Computed values

We ran r²SCAN on Sb₅O₆(PO₄) in P2₁2₁2₁, #19 and found that its O 2p orbital occupancy per atom is 5.0 and its band center ε_2p − E_VBM of occupied O states is -3.15 eV.
We ran r²SCAN on NiCu₂ in Cmcm, #63 and found that its Ni 3d orbital occupancy per atom is 9.0, its DOS-weighted average of E − EF over occupied Ni 3d states is -1.44 eV, its Cu 3d orbital occupancy per atom is 9.8 and its DOS-weighted average of E − EF over occupied Cu 3d states is -2.95 eV.